DFT results

Task: estimate the v2-sregTM result for orthorhombic CsPO<sub>2</sub>H<sub>2</sub>(100) surface (Pnma) (12.7 Å film).
Answer: electron affinity 0.7 eV

Task: estimate the AM05 result for a nanosheet of Pt<sub>3</sub>NiO<sub>8</sub>.
Answer: electron affinity 6.5 eV